CoIrPt2 (space group R3m, #160) by r²SCAN+SOC => m_orb(Co) for M ∥ c 0.129 μB, m_orb(Ir) for M ∥ c 0.033 μB, orbital moment of Co for a-axis magnetisation 0.055 μB, orbital moment of Ir for a-axis magnetisation 0.058 μB